Ca3Ag2Zn in P4/mmm, no. 123 was studied in MACE-MPA-0 (machine-learned potential), where its ΔH_f equals -0.3 eV per atom.
TiTa5Ni2 in P-4m2, no. 115 was studied in PET-OMat-S (machine-learned potential), where its ΔH_f equals -0.1 eV per atom.
Within r2SCAN meta-GGA, SrSn2Te3 in C2/m, no. 12 is found to have a ΔH_f of -0.8 eV per atom.
Within MS1, MnFe2Pt in I4/mmm (remark: not the ground state; doubtful: it includes the strain energy of another functional's geometry) is found to have a ΔH_f of -0.2 eV per atom.
LaRh4Hg in F-43m, no. 216 was studied in r2SCAN meta-GGA, where its ΔH_f equals -0.3 eV per atom.
Within r2SCAN meta-GGA, Sr6AlGa3As8 in P1, no. 1 is found to have a ΔH_f of -1.1 eV per atom.
Within HSE06 hybrid DFT, BaYZn2Ge2 in P-3m1, no. 164 (remark: doubtful: it includes the strain energy of another functional's geometry) is found to have a ΔH_f of -0.6 eV per atom.
Cd5S2SeTe2 in Cm, no. 8 was studied in HSE06 hybrid DFT, where its ΔH_f equals -0.7 eV per atom.
Within DFT (PBEsol), MgRh4Se8 in F-43m, no. 216 is found to have a ΔH_f of -0.5 eV per atom.
Ta2Mo5C3N4 in P-6m2, no. 187 was studied in PET-MAD-S 1.6 (machine-learned potential), where its ΔH_f equals -0.4 eV per atom.
Y2Sc2Ag7Hg in P1, no. 1 was studied in GAM (remark: doubtful: it includes the strain energy of another functional's geometry), where its ΔH_f equals 0.0 eV per atom.
Within DFT-LDA, Na2LaSbTe4 in P2/m, no. 10 is found to have a ΔH_f of -0.9 eV per atom.
LaPd2Sb2 in P4/nmm, no. 129 was studied in MACE-MPA-0 (machine-learned potential), where its ΔH_f equals -0.9 eV per atom.
Within SevenNet-0 (machine-learned potential), CaYCu2Ga4 in Amm2, no. 38 is found to have a ΔH_f of -0.5 eV per atom.
MgCu4Bi in F-43m, no. 216 was studied in DFT (PBEsol), where its ΔH_f equals 0.0 eV per atom.
Within r2SCAN meta-GGA, Ru2IrCuAl2 in P4/mmm is found to have a ΔH_f of -0.4 eV per atom.
Within BEEF-vdW, CoPt2Ni4 in R3m (remark: doubtful: it includes the strain energy of another functional's geometry) is found to have a ΔH_f of 0.0 eV per atom.
Within DFT (PBEsol), LaNb2O6 in C2/m, no. 12 is found to have a ΔH_f of -3.0 eV per atom.
TaSe2 in R-3m was studied in SevenNet-l3i5 (machine-learned potential) (remark: doubtful: it includes the strain energy of another functional's geometry), where its ΔH_f equals -0.8 eV per atom.
ordered Hf0.75Zr0.25C in P4/mmm, no. 123 was studied in r2SCAN meta-GGA, where its ΔH_f equals -1.1 eV per atom.
Within DFT (PBEsol), ZrMo2N3 in P63/mcm, no. 193 is found to have a ΔH_f of -0.9 eV per atom.
Ca2Cu2PAs in P-6m2, no. 187 was studied in PET-MAD-S 1.6 (machine-learned potential), where its ΔH_f equals -1.0 eV per atom.
SrCa5Zn6 in Cmmm, no. 65 was studied in DFT (PBEsol), where its ΔH_f equals -0.2 eV per atom.
Within DFT (PBEsol), Zr4Co in Ibam is found to have a ΔH_f of -0.1 eV per atom.